Simulation summary

Q: What does PET-MAD-S 1.6 (machine-learned potential) give for GeTe2Zn (No. 166)?
A: The shear modulus (Hill average) is 31.27 GPa, the Young's modulus (Hill average) is 78.31 GPa, the elastic constant C11 is 94.55 GPa, the elastic constant C12 is 32.74 GPa, the elastic constant C13 is 31.66 GPa and the elastic constant C33 is 92.54 GPa.

Task: estimate the PBEsol result for AlGa2InO6 (No. 8) (under biaxial strain of -0.8% in the (001) plane).
Answer: mean electron effective mass 0.26 electron masses